First-principles data

interstitial H in amorphous In-Nb oxide (In:Nb = 5:1), mean over sites by DD-PBE0 (remark: a learned potential made the glass; not checked against measurements; some of its traps are shallow in r2SCAN, and may ionise in a larger cell) → energy as a hydroxyl beside two trapped electrons less that as a hydride (charge -1) -0.62 eV
H_i defect in amorphous In-Si oxide, cation ratio In:Si = 5:1, site-averaged by DD-PBE0 (remark: a learned potential made the glass; not checked against measurements; some of its traps are shallow in r2SCAN, and may ionise in a larger cell) → energy as a hydroxyl beside two trapped electrons less that as a hydride (charge -1) -0.71 eV